Task: estimate the DFT-r2SCAN result for CsInS2 (No. 140).
Answer: hole effective mass m_h* harmonically averaged over directions 0.816 m_0

Q: What does DFT-PBEsol give for Pb3SnTi2O9 (No. 123) (remark: doubtful)?
A: The hole effective mass m_h* harmonically averaged over directions is 0.466 m_0.

Task: estimate the rSCAN result for BaGa2ZrO6 (No. 123).
Answer: hole effective mass m_h* harmonically averaged over directions 1.181 m_0

Task: estimate the GLLB-SC result for α-cristobalite-like carbon dioxide.
Answer: hole effective mass m_h* harmonically averaged over directions 1.655 m_0

Task: estimate the DFT (LDA) result for Pb2MgSe2Te (No. 164) (+2.4% uniaxial strain along [0001]) (remark: doubtful: the gap is so narrow that the bands may be inverted).
Answer: hole effective mass m_h* harmonically averaged over directions 0.226 m_0

Q: What does GLLB-SC give for Ba2ZrPbO6 (No. 123) (-1.5% uniaxial strain along [001]) (remark: doubtful)?
A: The hole effective mass m_h* harmonically averaged over directions is 0.674 m_0.

Task: estimate the DFT-PBE result for CdSc2Te4 (No. 82).
Answer: hole effective mass m_h* harmonically averaged over directions 2.486 m_0

Task: estimate the DFT-r2SCAN result for MgSn3O4 (No. 99) (remark: doubtful).
Answer: hole effective mass m_h* harmonically averaged over directions 0.909 m_0

Task: estimate the DFT-PBE result for LaYLu2O6 (No. 6) (+2% uniaxial strain along [100]).
Answer: hole effective mass m_h* harmonically averaged over directions 1.095 m_0, energy relative to the unstrained structure 1.884 meV atom⁻¹ and axial stress under uniaxial loading (tensile positive) 2.290 GPa

Task: estimate the r2SCAN+rVV10 result for GaB2N3 (Cmcm).
Answer: hole effective mass m_h* harmonically averaged over directions 0.801 m_0

Task: estimate the DFT-PBE result for FeAsI (No. 31).
Answer: hole effective mass m_h* harmonically averaged over directions 0.919 m_0

Task: estimate the DFT-r2SCAN result for Zr4GeO10 (No. 71) (remark: doubtful).
Answer: hole effective mass m_h* harmonically averaged over directions 0.925 m_0

Task: estimate the DFT (LDA) result for cubic SZO (remark: doubtful).
Answer: hole effective mass m_h* harmonically averaged over directions 1.211 m_0

Q: What does DFT-r2SCAN give for InBr3 (R-3c)?
A: The hole effective mass m_h* harmonically averaged over directions is 0.743 m_0.

Q: What does DFT-PBEsol give for hafnium titanate (No. 125) (remark: doubtful)?
A: The hole effective mass m_h* harmonically averaged over directions is 2.507 m_0.

Task: estimate the DFT-r2SCAN result for SnGeO2 (No. 8).
Answer: hole effective mass m_h* harmonically averaged over directions 1.029 m_0

Q: What does DFT-PBEsol give for Zr3HfO8 (P-4m2) (remark: doubtful)?
A: The hole effective mass m_h* harmonically averaged over directions is 1.642 m_0.

Q: What does DFT-PBE give for In4GaAl2P7 (R3m)?
A: The hole effective mass m_h* harmonically averaged over directions is 0.200 m_0.

Task: estimate the DFT-PBEsol result for alpha-silicon nitride (-1.5% uniaxial strain along [11-20], other dimensions held).
Answer: hole effective mass m_h* harmonically averaged over directions 1.404 m_0 and axial stress under uniaxial loading (tensile positive) -6.168 GPa

Task: estimate the GFN1-xTB (tight binding) result for GeTi3O8 (No. 47) (on the lattice of HfTi3O8).
Answer: hole effective mass m_h* harmonically averaged over directions 0.935 m_0

Task: estimate the LAK result for YLuAl2O6 (No. 14).
Answer: hole effective mass m_h* harmonically averaged over directions 1.286 m_0

Task: estimate the DFT-r2SCAN result for Na2La2Si3O10 (No. 139).
Answer: hole effective mass m_h* harmonically averaged over directions 1.284 m_0

Task: estimate the revPBE result for Li2TaNbO6 (No. 148) (-1% uniaxial strain along [11-20]) (remark: doubtful).
Answer: hole effective mass m_h* harmonically averaged over directions 1.727 m_0

Q: What does DFT-PBE give for lanthanum niobate (No. 115)?
A: The hole effective mass m_h* harmonically averaged over directions is 6.217 m_0.